Relaxed structures from a DFT study of these cases:
- tricarbonyl(trimethylenemethane)ruthenium adsorbed on a full inhibitor layer of (dimethylamino)trimethylsilane (bound by SiMe3(NMe2) + H* → SiC3H9* + C2H7N; 2.3 per nm²) on hydroxylated rutile SnO2(110), with 4.7 terminal OH and 4.7 bridging OH per nm²
- the reaction O-H* + Ru(tmm)(CO)3 → O-Ru(CO)3(tmm·H)* (Ru(tmm)(CO)3 = tricarbonyl(trimethylenemethane)ruthenium) at a full inhibitor layer of (dimethylamino)trimethylsilane (bound by SiMe3(NMe2) + H* → SiC3H9* + C2H7N; 2.3 per nm²) on hydroxylated rutile SnO2(110), with 4.7 terminal OH and 4.7 bridging OH per nm²
- the reaction Ru(tmm)(CO)3 → Ru(tmm)(CO)2* + CO (Ru(tmm)(CO)3 = tricarbonyl(trimethylenemethane)ruthenium) at a full inhibitor layer of (dimethylamino)trimethylsilane (bound by SiMe3(NMe2) + H* → SiC3H9* + C2H7N; 2.3 per nm²) on hydroxylated rutile SnO2(110), with 4.7 terminal OH and 4.7 bridging OH per nm²
- tricarbonyl(trimethylenemethane)ruthenium adsorbed on a full inhibitor layer of (dimethylamino)trimethylsilane (bound by SiMe3(NMe2) + H* → SiC3H9* + C2H7N; 2.3 per nm²), less one molecule per cell, on hydroxylated rutile SnO2(110), with 4.7 terminal OH and 4.7 bridging OH per nm²
- the reaction O-H* + Ru(tmm)(CO)3 → O-Ru(CO)3(tmm·H)* (Ru(tmm)(CO)3 = tricarbonyl(trimethylenemethane)ruthenium) at a full inhibitor layer of (dimethylamino)trimethylsilane (bound by SiMe3(NMe2) + H* → SiC3H9* + C2H7N; 2.3 per nm²), less one molecule per cell, on hydroxylated rutile SnO2(110), with 4.7 terminal OH and 4.7 bridging OH per nm²
- the reaction Ru(tmm)(CO)3 → Ru(tmm)(CO)2* + CO (Ru(tmm)(CO)3 = tricarbonyl(trimethylenemethane)ruthenium) at a full inhibitor layer of (dimethylamino)trimethylsilane (bound by SiMe3(NMe2) + H* → SiC3H9* + C2H7N; 2.3 per nm²), less one molecule per cell, on hydroxylated rutile SnO2(110), with 4.7 terminal OH and 4.7 bridging OH per nm²

They can include metastable forms and reference structures, such as a clean host or a free molecule. Learned potentials proposed many of the starting structures, and made any amorphous part.

A slab (C16H54O111RuSi3Sn48), relaxed in r2SCAN+rVV10 with the first 90 atoms held:
233
Lattice="11.7086 0 0 4.0184 10.9974 0 0 0 35" pbc="T T F"
H 0.828 0.143 6.003
H 3.453 1.976 6.006
H 6.062 3.806 6
H 8.692 5.643 6.003
H 11.317 7.475 6.007
H 13.927 9.304 6.001
O 2.922 1.295 6.444
O 5.537 3.125 6.444
O 8.164 4.962 6.444
O 10.786 6.794 6.445
O 13.402 8.622 6.445
O 4.319 10.459 6.444
H 6.565 1.755 6.693
H 9.187 3.588 6.692
H 11.807 5.422 6.694
H 2.718 7.256 6.695
H 5.341 9.089 6.694
H 7.963 10.921 6.693
O 7.095 1.01 7.107
O 9.716 2.843 7.107
O 12.337 4.676 7.109
O 3.249 6.51 7.108
O 5.871 8.343 7.108
O 8.492 10.176 7.108
O 9.669 0.12 8.24
O 12.29 1.953 8.241
O 3.202 3.786 8.242
O 5.824 5.619 8.24
O 8.445 7.452 8.241
O 11.066 9.284 8.242
Sn 2.659 1.777 8.392
Sn 5.279 3.61 8.392
Sn 7.901 5.443 8.391
Sn 10.522 7.275 8.392
Sn 13.143 9.109 8.392
Sn 4.056 10.942 8.392
Sn 8.5 1.793 8.464
Sn 11.122 3.626 8.466
Sn 2.034 5.459 8.466
Sn 4.655 7.292 8.465
Sn 7.277 9.125 8.466
Sn 9.898 10.958 8.466
O 4.719 1.633 8.638
O 7.339 3.466 8.635
O 9.961 5.299 8.638
O 12.582 7.132 8.639
O 3.494 8.965 8.635
O 6.116 10.798 8.637
O 7.262 0.776 9.745
O 9.883 2.609 9.745
O 12.504 4.442 9.746
O 3.417 6.274 9.745
O 6.038 8.107 9.745
O 8.659 9.94 9.746
O 11.658 0.071 10.449
O 2.571 1.904 10.45
O 5.192 3.738 10.449
O 7.813 5.571 10.449
O 10.434 7.403 10.45
O 13.055 9.236 10.45
Sn 1.314 0.911 11.747
O 5.114 1.058 11.712
Sn 3.936 2.744 11.747
O 7.735 2.891 11.712
Sn 6.556 4.577 11.747
O 10.356 4.724 11.713
Sn 9.178 6.41 11.747
O 12.977 6.557 11.713
Sn 11.799 8.243 11.747
O 3.89 8.39 11.713
Sn 14.42 10.076 11.748
O 6.511 10.223 11.714
Sn 7.173 0.905 11.802
Sn 9.794 2.737 11.802
Sn 12.415 4.57 11.802
Sn 3.328 6.403 11.802
Sn 5.949 8.236 11.802
Sn 8.57 10.069 11.802
O 9.226 0.759 11.857
O 11.847 2.592 11.857
O 2.76 4.425 11.857
O 5.381 6.258 11.858
O 8.002 8.091 11.858
O 10.623 9.924 11.857
O 2.657 1.782 13.054
O 5.278 3.615 13.054
O 7.899 5.448 13.054
O 10.52 7.281 13.055
O 13.141 9.114 13.055
O 4.054 10.947 13.054
O 9.744 2.811 13.848
O 3.277 6.476 13.848
O 5.897 8.308 13.85
O 8.521 10.143 13.848
O 7.121 0.976 13.85
O 12.363 4.642 13.85
O 9.642 0.164 15.043
O 12.262 2 15.043
O 3.175 3.83 15.042
O 5.796 5.665 15.043
O 8.418 7.496 15.043
O 11.038 9.331 15.043
Sn 11.695 0.021 15.097
Sn 2.606 1.854 15.1
Sn 5.228 3.686 15.098
Sn 7.848 5.519 15.099
Sn 10.471 7.352 15.098
Sn 13.091 9.185 15.099
Sn 5.841 0.013 15.161
O 4.665 1.699 15.189
Sn 8.469 1.847 15.154
O 7.288 3.533 15.195
Sn 11.083 3.679 15.162
O 9.907 5.365 15.189
Sn 13.711 5.512 15.153
O 12.53 7.199 15.195
Sn 4.617 7.344 15.16
O 3.44 9.031 15.188
Sn 7.245 9.179 15.152
O 6.064 10.865 15.194
O 5.988 8.188 16.449
O 7.211 0.857 16.452
O 9.832 2.675 16.46
O 12.453 4.524 16.452
O 3.366 6.339 16.458
O 8.609 10.005 16.458
O 11.611 0.147 17.151
O 2.509 1.99 17.157
O 5.144 3.812 17.152
O 7.753 5.654 17.156
O 10.388 7.476 17.153
O 12.993 9.32 17.156
O 5.046 1.115 18.222
O 10.288 4.78 18.227
O 3.821 8.447 18.216
O 7.701 2.962 18.295
O 12.944 6.629 18.299
O 6.477 10.295 18.292
Sn 1.281 0.963 18.434
Sn 3.902 2.796 18.43
Sn 6.523 4.628 18.434
Sn 9.144 6.462 18.429
Sn 11.765 8.294 18.435
Sn 14.387 10.128 18.427
Sn 7.115 0.984 18.498
Sn 9.748 2.805 18.534
Sn 12.357 4.65 18.499
Sn 3.283 6.472 18.531
Sn 5.89 8.317 18.494
Sn 8.524 10.138 18.532
O 9.192 0.802 18.67
O 11.824 2.636 18.668
O 2.727 4.469 18.672
O 5.359 6.302 18.664
O 7.967 8.134 18.669
O 10.599 9.966 18.666
O 2.683 1.752 19.797
O 5.316 3.569 19.781
O 7.927 5.416 19.797
O 10.556 7.236 19.783
O 13.169 9.085 19.796
O 4.09 10.902 19.779
H 3.208 1.022 20.224
H 5.85 2.794 20.169
H 8.452 4.684 20.22
H 11.09 6.459 20.167
H 13.697 8.356 20.22
H 4.625 10.123 20.163
O 6.735 1.449 20.424
O 11.979 5.122 20.425
O 5.501 8.792 20.416
O 9.554 3.288 20.481
O 3.107 6.971 20.475
O 8.333 10.628 20.477
H 6.107 0.792 20.764
H 11.359 4.462 20.772
H 4.868 8.136 20.753
H 7.41 7.746 21.439
H 8.672 0.396 21.532
H 2.219 4.088 21.523
H 10.426 0.406 21.794
H 3.971 4.107 21.786
H 9.147 7.704 21.798
Si 9.508 2.684 22.03
Si 3.047 6.376 22.027
Si 8.276 10.004 22.019
C 9.476 0.827 22.128
C 3.018 4.52 22.123
C 8.19 8.147 22.082
H 12.345 6.857 22.287
H 11.96 2.838 22.431
H 7.091 3.035 22.412
H 10.734 10.095 22.422
H 5.879 10.53 22.352
H 5.489 6.552 22.49
H 7.982 4.535 22.686
H 2.876 0.902 22.83
C 8.007 3.451 22.837
C 13.254 7.167 22.809
H 13.315 8.259 22.774
C 6.81 10.809 22.849
C 11.064 3.238 22.916
C 4.576 6.952 22.941
C 9.845 10.502 22.914
H 5.959 0.586 23.008
H 11.178 4.323 22.992
H 4.676 8.039 22.995
H 7.973 7.843 23.11
H 9.323 0.53 23.17
H 2.867 4.217 23.164
H 10.66 6.607 23.848
H 11.052 2.844 23.937
H 7.996 3.263 23.914
H 13.165 6.872 23.857
H 9.823 10.088 23.927
H 6.736 10.504 23.896
H 4.533 6.578 23.969
H 9.04 5.829 24.236
C 9.892 6.4 24.582
H 11.706 8.145 25.449
O 13.441 4.805 25.614
C 9.711 7.323 25.66
C 12.407 5.139 25.975
C 10.917 7.912 26.154
H 7.902 6.351 26.356
O 9.357 2.962 26.457
C 9.87 3.984 26.519
Ru 10.68 5.713 26.557
C 8.78 6.906 26.66
H 10.871 8.529 27.042
H 8.684 7.496 27.563
C 11.085 5.759 28.429
O 11.302 5.824 29.55

A slab (C16H54O111RuSi3Sn48), relaxed in r2SCAN+rVV10 with the first 90 atoms held:
233
Lattice="11.7086 0 0 4.0184 10.9974 0 0 0 35" pbc="T T F"
H 0.828 0.143 6.003
H 3.453 1.976 6.006
H 6.062 3.806 6
H 8.692 5.643 6.003
H 11.317 7.475 6.007
H 13.927 9.304 6.001
O 2.922 1.295 6.444
O 5.537 3.125 6.444
O 8.164 4.962 6.444
O 10.786 6.794 6.445
O 13.402 8.622 6.445
O 4.319 10.459 6.444
H 6.565 1.755 6.693
H 9.187 3.588 6.692
H 11.807 5.422 6.694
H 2.718 7.256 6.695
H 5.341 9.089 6.694
H 7.963 10.921 6.693
O 7.095 1.01 7.107
O 9.716 2.843 7.107
O 12.337 4.676 7.109
O 3.249 6.51 7.108
O 5.871 8.343 7.108
O 8.492 10.176 7.108
O 9.669 0.12 8.24
O 12.29 1.953 8.241
O 3.202 3.786 8.242
O 5.824 5.619 8.24
O 8.445 7.452 8.241
O 11.066 9.284 8.242
Sn 2.659 1.777 8.392
Sn 5.279 3.61 8.392
Sn 7.901 5.443 8.391
Sn 10.522 7.275 8.392
Sn 13.143 9.109 8.392
Sn 4.056 10.942 8.392
Sn 8.5 1.793 8.464
Sn 11.122 3.626 8.466
Sn 2.034 5.459 8.466
Sn 4.655 7.292 8.465
Sn 7.277 9.125 8.466
Sn 9.898 10.958 8.466
O 4.719 1.633 8.638
O 7.339 3.466 8.635
O 9.961 5.299 8.638
O 12.582 7.132 8.639
O 3.494 8.965 8.635
O 6.116 10.798 8.637
O 7.262 0.776 9.745
O 9.883 2.609 9.745
O 12.504 4.442 9.746
O 3.417 6.274 9.745
O 6.038 8.107 9.745
O 8.659 9.94 9.746
O 11.658 0.071 10.449
O 2.571 1.904 10.45
O 5.192 3.738 10.449
O 7.813 5.571 10.449
O 10.434 7.403 10.45
O 13.055 9.236 10.45
Sn 1.314 0.911 11.747
O 5.114 1.058 11.712
Sn 3.936 2.744 11.747
O 7.735 2.891 11.712
Sn 6.556 4.577 11.747
O 10.356 4.724 11.713
Sn 9.178 6.41 11.747
O 12.977 6.557 11.713
Sn 11.799 8.243 11.747
O 3.89 8.39 11.713
Sn 14.42 10.076 11.748
O 6.511 10.223 11.714
Sn 7.173 0.905 11.802
Sn 9.794 2.737 11.802
Sn 12.415 4.57 11.802
Sn 3.328 6.403 11.802
Sn 5.949 8.236 11.802
Sn 8.57 10.069 11.802
O 9.226 0.759 11.857
O 11.847 2.592 11.857
O 2.76 4.425 11.857
O 5.381 6.258 11.858
O 8.002 8.091 11.858
O 10.623 9.924 11.857
O 2.657 1.782 13.054
O 5.278 3.615 13.054
O 7.899 5.448 13.054
O 10.52 7.281 13.055
O 13.141 9.114 13.055
O 4.054 10.947 13.054
O 9.743 2.81 13.847
O 12.363 4.642 13.849
O 3.278 6.477 13.847
O 8.52 10.143 13.849
O 7.12 0.976 13.851
O 5.898 8.308 13.85
O 9.641 0.165 15.042
O 12.264 2 15.044
O 3.176 3.83 15.043
O 5.794 5.664 15.044
O 8.417 7.495 15.043
O 11.038 9.331 15.042
Sn 11.695 0.021 15.097
Sn 2.607 1.854 15.103
Sn 5.228 3.685 15.1
Sn 7.847 5.519 15.098
Sn 10.471 7.352 15.095
Sn 13.091 9.185 15.097
Sn 5.841 0.012 15.163
O 4.664 1.699 15.192
Sn 8.467 1.846 15.154
O 7.287 3.532 15.194
Sn 11.082 3.679 15.159
O 9.906 5.365 15.188
Sn 13.712 5.514 15.151
O 12.531 7.198 15.192
Sn 4.616 7.345 15.161
O 3.441 9.032 15.185
Sn 7.245 9.179 15.154
O 6.065 10.866 15.197
O 12.457 4.521 16.447
O 7.205 0.862 16.456
O 9.832 2.674 16.456
O 3.367 6.338 16.46
O 5.987 8.187 16.45
O 8.607 10.009 16.462
O 11.613 0.148 17.15
O 10.387 7.478 17.146
O 12.995 9.322 17.149
O 2.515 1.992 17.165
O 5.144 3.805 17.159
O 7.746 5.651 17.154
O 10.29 4.779 18.212
O 3.823 8.451 18.208
O 5.041 1.11 18.257
O 7.702 2.963 18.303
O 12.942 6.63 18.287
O 6.478 10.294 18.294
Sn 1.283 0.961 18.435
Sn 3.902 2.797 18.445
Sn 6.52 4.627 18.437
Sn 9.144 6.458 18.419
Sn 11.766 8.298 18.426
Sn 14.385 10.132 18.423
Sn 7.115 0.983 18.507
Sn 9.751 2.805 18.528
Sn 12.36 4.649 18.49
Sn 3.277 6.481 18.535
Sn 5.888 8.317 18.496
Sn 8.524 10.128 18.537
O 9.194 0.805 18.666
O 11.829 2.636 18.658
O 2.729 4.475 18.686
O 5.35 6.301 18.678
O 7.963 8.123 18.656
O 10.601 9.966 18.659
O 2.678 1.751 19.813
O 5.314 3.576 19.793
O 7.931 5.411 19.79
O 10.559 7.234 19.768
O 13.161 9.098 19.785
O 4.088 10.904 19.779
H 5.845 2.806 20.19
H 8.454 4.685 20.222
H 11.095 6.455 20.15
H 13.7 8.363 20.198
H 4.624 10.127 20.165
H 3.189 1.031 20.262
O 6.756 1.454 20.433
O 11.968 5.122 20.41
O 5.496 8.792 20.419
O 9.595 3.294 20.476
O 3.061 7.043 20.469
O 8.326 10.523 20.499
H 11.332 4.466 20.739
H 4.851 8.146 20.749
H 6.125 0.812 20.793
H 7.33 7.566 21.436
H 8.62 0.451 21.597
H 2.148 4.214 21.602
H 9.087 7.428 21.639
H 3.907 4.317 21.749
H 10.384 0.391 21.758
Si 9.585 2.705 22.03
Si 2.907 6.526 22.043
C 8.186 7.922 22.005
H 10.824 9.663 22.048
Si 8.368 9.777 21.984
C 9.472 0.851 22.144
C 2.962 4.679 22.156
H 12.163 6.94 22.204
H 7.227 3.373 22.327
H 12.053 2.758 22.369
H 6.025 10.162 22.544
O 4.901 2.197 22.585
H 5.311 6.818 22.691
C 13.053 7.277 22.738
H 13.086 8.37 22.695
C 10.067 10.074 22.726
H 6.311 0.118 22.915
C 11.184 3.193 22.874
C 8.158 3.575 22.861
H 11.343 4.273 22.942
H 8.314 4.658 22.874
H 2.933 0.608 22.968
C 4.347 7.214 23.023
H 8.043 7.62 23.049
H 4.402 8.306 22.989
C 6.965 10.515 22.975
H 9.372 0.559 23.195
H 2.896 4.357 23.199
C 4.938 2.39 23.713
H 10.166 9.523 23.667
H 12.936 6.996 23.789
H 11.181 2.803 23.896
H 8.027 3.247 23.895
H 6.993 10.184 24.017
H 4.23 6.934 24.075
H 7.204 0.866 25.165
H 9.018 10.806 25.395
C 5.777 4.407 25.538
O 6.266 5.441 25.53
Ru 5.018 2.649 25.598
C 3.188 3.167 25.816
C 6.934 1.545 25.965
O 2.089 3.445 25.969
C 4.773 0.503 26.193
H 7.73 2.168 26.354
H 3.87 0.307 26.757
C 5.851 1.193 26.83
C 5.457 2.21 27.755
H 6.219 2.848 28.184
H 4.573 2.051 28.359

A slab (C13H46O111RuSi2Sn48), relaxed in r2SCAN+rVV10 with the first 90 atoms held:
221
Lattice="11.7086 0 0 4.0184 10.9974 0 0 0 35" pbc="T T F"
H 0.828 0.143 6.003
H 3.453 1.976 6.006
H 6.062 3.806 6
H 8.692 5.643 6.003
H 11.317 7.475 6.007
H 13.927 9.304 6.001
O 2.922 1.295 6.444
O 5.537 3.125 6.444
O 8.164 4.962 6.444
O 10.786 6.794 6.445
O 13.402 8.622 6.445
O 4.319 10.459 6.444
H 6.565 1.755 6.693
H 9.187 3.588 6.692
H 11.807 5.422 6.694
H 2.718 7.256 6.695
H 5.341 9.089 6.694
H 7.963 10.921 6.693
O 7.095 1.01 7.107
O 9.716 2.843 7.107
O 12.337 4.676 7.109
O 3.249 6.51 7.108
O 5.871 8.343 7.108
O 8.492 10.176 7.108
O 9.669 0.12 8.24
O 12.29 1.953 8.241
O 3.202 3.786 8.242
O 5.824 5.619 8.24
O 8.445 7.452 8.241
O 11.066 9.284 8.242
Sn 2.659 1.777 8.392
Sn 5.279 3.61 8.392
Sn 7.901 5.443 8.391
Sn 10.522 7.275 8.392
Sn 13.143 9.109 8.392
Sn 4.056 10.942 8.392
Sn 8.5 1.793 8.464
Sn 11.122 3.626 8.466
Sn 2.034 5.459 8.466
Sn 4.655 7.292 8.465
Sn 7.277 9.125 8.466
Sn 9.898 10.958 8.466
O 4.719 1.633 8.638
O 7.339 3.466 8.635
O 9.961 5.299 8.638
O 12.582 7.132 8.639
O 3.494 8.965 8.635
O 6.116 10.798 8.637
O 7.262 0.776 9.745
O 9.883 2.609 9.745
O 12.504 4.442 9.746
O 3.417 6.274 9.745
O 6.038 8.107 9.745
O 8.659 9.94 9.746
O 11.658 0.071 10.449
O 2.571 1.904 10.45
O 5.192 3.738 10.449
O 7.813 5.571 10.449
O 10.434 7.403 10.45
O 13.055 9.236 10.45
Sn 1.314 0.911 11.747
O 5.114 1.058 11.712
Sn 3.936 2.744 11.747
O 7.735 2.891 11.712
Sn 6.556 4.577 11.747
O 10.356 4.724 11.713
Sn 9.178 6.41 11.747
O 12.977 6.557 11.713
Sn 11.799 8.243 11.747
O 3.89 8.39 11.713
Sn 14.42 10.076 11.748
O 6.511 10.223 11.714
Sn 7.173 0.905 11.802
Sn 9.794 2.737 11.802
Sn 12.415 4.57 11.802
Sn 3.328 6.403 11.802
Sn 5.949 8.236 11.802
Sn 8.57 10.069 11.802
O 9.226 0.759 11.857
O 11.847 2.592 11.857
O 2.76 4.425 11.857
O 5.381 6.258 11.858
O 8.002 8.091 11.858
O 10.623 9.924 11.857
O 2.657 1.782 13.054
O 5.278 3.615 13.054
O 7.899 5.448 13.054
O 10.52 7.281 13.055
O 13.141 9.114 13.055
O 4.054 10.947 13.054
O 12.359 4.64 13.846
O 3.278 6.477 13.843
O 5.902 8.313 13.848
O 7.122 0.975 13.853
O 9.741 2.809 13.85
O 8.521 10.142 13.851
O 9.643 0.167 15.045
O 12.262 1.997 15.04
O 3.174 3.83 15.042
O 5.799 5.666 15.042
O 8.417 7.495 15.042
O 11.037 9.33 15.047
Sn 11.695 0.02 15.099
Sn 2.606 1.853 15.099
Sn 5.229 3.687 15.097
Sn 7.85 5.519 15.103
Sn 13.705 5.511 15.142
Sn 4.624 7.349 15.147
Sn 10.469 7.352 15.1
Sn 13.09 9.186 15.097
Sn 5.841 0.014 15.167
O 4.664 1.7 15.189
Sn 8.467 1.847 15.162
O 7.289 3.534 15.192
Sn 11.081 3.675 15.158
O 9.908 5.365 15.194
O 12.528 7.198 15.187
O 3.442 9.031 15.185
Sn 7.247 9.18 15.16
O 6.064 10.863 15.196
O 12.454 4.511 16.444
O 3.371 6.34 16.431
O 7.209 0.857 16.459
O 9.832 2.684 16.468
O 5.989 8.187 16.454
O 8.606 10.008 16.468
O 5.152 3.808 17.148
O 12.995 9.326 17.149
O 11.61 0.154 17.156
O 2.511 1.979 17.156
O 7.762 5.649 17.164
O 10.372 7.483 17.157
O 5.045 1.111 18.233
O 12.923 6.626 18.221
O 3.828 8.455 18.218
O 7.7 2.964 18.289
O 10.31 4.787 18.275
O 6.471 10.285 18.311
Sn 1.283 0.961 18.439
Sn 3.905 2.795 18.422
Sn 6.522 4.628 18.44
Sn 9.146 6.46 18.445
Sn 11.766 8.298 18.424
Sn 14.383 10.13 18.429
Sn 7.114 0.988 18.511
Sn 9.749 2.807 18.543
Sn 12.368 4.648 18.493
Sn 3.272 6.479 18.473
Sn 5.89 8.307 18.508
Sn 8.521 10.136 18.546
O 2.736 4.468 18.638
O 9.192 0.802 18.669
O 11.83 2.639 18.688
O 5.347 6.298 18.653
O 7.969 8.131 18.688
O 10.595 9.968 18.676
O 2.683 1.76 19.798
O 5.301 3.579 19.78
O 7.925 5.414 19.806
O 10.566 7.243 19.789
O 13.167 9.081 19.783
O 4.093 10.897 19.785
H 3.214 1.026 20.216
H 5.833 2.816 20.187
H 8.443 4.678 20.235
H 11.111 6.509 20.204
H 13.696 8.339 20.202
H 4.613 10.127 20.185
O 6.739 1.47 20.434
O 12.213 5.21 20.434
O 2.995 6.946 20.42
O 5.495 8.728 20.443
O 9.514 3.267 20.478
O 8.296 10.639 20.489
H 6.119 0.816 20.793
H 2.363 6.314 20.8
H 4.87 8.072 20.791
H 11.83 4.518 20.987
H 2.96 4.194 21.542
H 8.644 0.41 21.551
H 7.547 7.724 21.6
H 10.403 0.311 21.727
H 4.734 5.896 21.743
H 9.3 7.865 21.829
Si 9.63 2.643 22.009
C 9.499 0.791 22.105
H 12.12 2.739 22.086
Si 8.206 10.073 22.052
C 8.328 8.221 22.176
H 2.395 0.74 22.525
C 3.266 3.817 22.511
H 5.76 10.098 22.474
H 7.3 3.199 22.592
H 10.607 10.494 22.617
C 11.305 3.095 22.726
C 5.013 5.471 22.699
H 2.817 2.881 22.818
C 6.61 10.698 22.801
H 11.442 4.165 22.91
H 8.367 4.566 22.941
O 13.059 7.374 22.934
H 5.606 0.919 22.996
C 8.28 3.476 22.987
C 4.562 4.153 23.013
C 9.636 10.822 23.001
H 5.935 5.827 23.142
H 9.382 0.496 23.153
H 8.219 7.926 23.225
C 13.802 6.626 23.383
H 11.434 2.598 23.693
H 6.657 10.654 23.892
H 8.313 3.183 24.039
H 9.583 10.505 24.046
Ru 3.292 5.349 24.152
C 4.818 3.721 24.352
H 4.403 2.777 24.684
H 5.736 4.035 24.833
C 1.98 4.525 25.27
C 4.041 6.528 25.457
O 12.919 3.992 25.928
O 4.533 7.229 26.215

A slab (C13H46O111RuSi2Sn48), relaxed in r2SCAN+rVV10 with the first 90 atoms held:
221
Lattice="11.7086 0 0 4.0184 10.9974 0 0 0 35" pbc="T T F"
H 0.828 0.143 6.003
H 3.453 1.976 6.006
H 6.062 3.806 6
H 8.692 5.643 6.003
H 11.317 7.475 6.007
H 13.927 9.304 6.001
O 2.922 1.295 6.444
O 5.537 3.125 6.444
O 8.164 4.962 6.444
O 10.786 6.794 6.445
O 13.402 8.622 6.445
O 4.319 10.459 6.444
H 6.565 1.755 6.693
H 9.187 3.588 6.692
H 11.807 5.422 6.694
H 2.718 7.256 6.695
H 5.341 9.089 6.694
H 7.963 10.921 6.693
O 7.095 1.01 7.107
O 9.716 2.843 7.107
O 12.337 4.676 7.109
O 3.249 6.51 7.108
O 5.871 8.343 7.108
O 8.492 10.176 7.108
O 9.669 0.12 8.24
O 12.29 1.953 8.241
O 3.202 3.786 8.242
O 5.824 5.619 8.24
O 8.445 7.452 8.241
O 11.066 9.284 8.242
Sn 2.659 1.777 8.392
Sn 5.279 3.61 8.392
Sn 7.901 5.443 8.391
Sn 10.522 7.275 8.392
Sn 13.143 9.109 8.392
Sn 4.056 10.942 8.392
Sn 8.5 1.793 8.464
Sn 11.122 3.626 8.466
Sn 2.034 5.459 8.466
Sn 4.655 7.292 8.465
Sn 7.277 9.125 8.466
Sn 9.898 10.958 8.466
O 4.719 1.633 8.638
O 7.339 3.466 8.635
O 9.961 5.299 8.638
O 12.582 7.132 8.639
O 3.494 8.965 8.635
O 6.116 10.798 8.637
O 7.262 0.776 9.745
O 9.883 2.609 9.745
O 12.504 4.442 9.746
O 3.417 6.274 9.745
O 6.038 8.107 9.745
O 8.659 9.94 9.746
O 11.658 0.071 10.449
O 2.571 1.904 10.45
O 5.192 3.738 10.449
O 7.813 5.571 10.449
O 10.434 7.403 10.45
O 13.055 9.236 10.45
Sn 1.314 0.911 11.747
O 5.114 1.058 11.712
Sn 3.936 2.744 11.747
O 7.735 2.891 11.712
Sn 6.556 4.577 11.747
O 10.356 4.724 11.713
Sn 9.178 6.41 11.747
O 12.977 6.557 11.713
Sn 11.799 8.243 11.747
O 3.89 8.39 11.713
Sn 14.42 10.076 11.748
O 6.511 10.223 11.714
Sn 7.173 0.905 11.802
Sn 9.794 2.737 11.802
Sn 12.415 4.57 11.802
Sn 3.328 6.403 11.802
Sn 5.949 8.236 11.802
Sn 8.57 10.069 11.802
O 9.226 0.759 11.857
O 11.847 2.592 11.857
O 2.76 4.425 11.857
O 5.381 6.258 11.858
O 8.002 8.091 11.858
O 10.623 9.924 11.857
O 2.657 1.782 13.054
O 5.278 3.615 13.054
O 7.899 5.448 13.054
O 10.52 7.281 13.055
O 13.141 9.114 13.055
O 4.054 10.947 13.054
O 9.743 2.811 13.849
O 12.361 4.641 13.849
O 3.277 6.476 13.845
O 5.9 8.31 13.849
O 8.52 10.142 13.849
O 7.121 0.976 13.85
O 9.642 0.166 15.043
O 12.262 1.998 15.04
O 3.174 3.83 15.042
O 5.798 5.666 15.043
O 8.418 7.495 15.042
O 11.037 9.33 15.045
Sn 11.695 0.02 15.099
Sn 2.606 1.853 15.1
Sn 5.228 3.687 15.096
Sn 7.85 5.519 15.101
Sn 13.706 5.511 15.147
Sn 10.47 7.352 15.101
Sn 13.09 9.186 15.098
Sn 5.84 0.013 15.162
O 4.664 1.7 15.188
Sn 8.468 1.848 15.155
O 7.288 3.533 15.193
Sn 11.083 3.677 15.161
O 9.908 5.365 15.193
O 12.529 7.198 15.191
Sn 4.621 7.347 15.153
O 3.441 9.031 15.185
Sn 7.246 9.179 15.157
O 6.064 10.864 15.196
O 3.367 6.34 16.442
O 7.21 0.856 16.451
O 9.831 2.681 16.462
O 12.454 4.516 16.452
O 5.989 8.187 16.452
O 8.608 10.006 16.463
O 5.146 3.81 17.148
O 11.61 0.151 17.153
O 2.508 1.988 17.158
O 7.762 5.652 17.161
O 10.379 7.477 17.159
O 12.995 9.321 17.151
O 5.044 1.114 18.222
O 3.826 8.454 18.21
O 7.698 2.964 18.284
O 10.3 4.782 18.266
O 12.929 6.623 18.26
O 6.476 10.292 18.301
Sn 1.281 0.961 18.438
Sn 3.903 2.797 18.425
Sn 6.522 4.629 18.432
Sn 9.146 6.46 18.443
Sn 11.766 8.296 18.431
Sn 14.384 10.129 18.429
Sn 7.112 0.986 18.497
Sn 9.746 2.803 18.534
Sn 12.364 4.645 18.505
Sn 3.275 6.481 18.493
Sn 5.89 8.312 18.504
Sn 8.523 10.137 18.54
O 9.188 0.8 18.663
O 11.824 2.634 18.676
O 2.737 4.474 18.667
O 5.352 6.299 18.653
O 7.97 8.132 18.683
O 10.598 9.968 18.668
O 2.682 1.762 19.8
O 5.31 3.574 19.78
O 7.923 5.412 19.803
O 10.562 7.241 19.793
O 13.168 9.079 19.788
O 4.09 10.899 19.782
H 3.21 1.03 20.222
H 5.845 2.799 20.17
H 8.442 4.676 20.227
H 11.1 6.499 20.208
H 13.701 8.338 20.205
H 4.62 10.121 20.173
O 6.731 1.464 20.42
O 12.123 5.135 20.449
O 3.064 7.025 20.436
O 5.497 8.771 20.425
O 9.516 3.253 20.477
O 8.325 10.642 20.481
H 6.108 0.807 20.769
H 4.862 8.128 20.78
H 11.577 4.467 20.886
H 2.669 6.331 20.984
H 8.63 0.323 21.458
H 7.367 7.789 21.627
H 10.375 0.305 21.763
H 4.309 4.813 21.794
H 9.133 7.792 21.808
H 2.629 4.065 21.874
Si 9.497 2.598 22
Si 8.238 10.08 22.046
C 9.423 0.741 22.073
C 8.2 8.225 22.177
H 11.96 2.691 22.288
H 5.822 10.612 22.297
H 7.117 3.145 22.41
C 3.483 4.472 22.407
H 10.682 10.265 22.518
H 2.821 0.992 22.768
C 11.099 3.074 22.847
C 6.743 10.9 22.808
C 8.065 3.408 22.885
H 8.166 4.498 22.87
H 5.84 0.761 22.99
H 11.22 4.151 22.985
C 9.765 10.67 22.956
H 9.242 0.439 23.109
O 4.293 8.443 23.145
O 11.841 6.706 23.151
H 8.101 7.944 23.231
C 12.879 6.372 23.502
C 3.771 7.48 23.475
C 3.764 4.001 23.727
H 11.134 2.615 23.84
H 5.653 5.063 23.834
H 8.014 3.095 23.931
H 6.636 10.621 23.859
H 1.744 3.278 24.042
H 9.723 10.318 23.991
Ru 2.927 5.878 24.084
C 4.809 4.7 24.408
C 2.618 3.695 24.523
H 5.005 4.464 25.447
H 2.762 3.44 25.566
C 2.709 6.461 25.889
O 2.584 6.779 26.981
